DFT results

compound & space group & case & functional & result \\
\hline
Zn$_{5}$HgSiO$_{8}$ & Immm & - & DFT-r2SCAN & formation energy -1.58 eV per atom \\
Pd5Ag2Cu2Sn3 & Imm2 & +1.2% uniaxial strain along [001] & HISS & density of states within about 0.4 eV of the Fermi level 0.274 states/eV per atom \\